First-principles data

Within GGA-PBE, InAlGa2O6 [R3] (remark: doubtful: it includes the strain energy of another functional's geometry) is found to have an energy relative to the composition-weighted average of GaAlO3 and GaInO3 in their R-3 forms of 29.72 meV/atom.